Computed values

* gaseous GaH(OtBu), name: (tert-butoxo)hydridogallium: r2SCAN-D4//ωB97X-D3(BJ) (remark: not checked against measurements) IE_v 7.75 eV, adiabatic ionisation energy 6.78 eV, EA_vert 0.91 eV, adiabatic electron affinity (AEA) 1.41 eV, anion vertical electron detachment energy (VEDE) 1.90 eV